Task: estimate the GGA-PBEsol result for B2 Cd1 O6 Si1 [R3̄].
Answer: static εr 9.4